| Compound | Symmetry | System | Functional | Remark | Ionization energy [eV] |
|---|---|---|---|---|---|
| In5GaSe6 | Cm, no. 8 | nanosheet, 1 layer | HSE06@PBE | doubtful | 6.27 |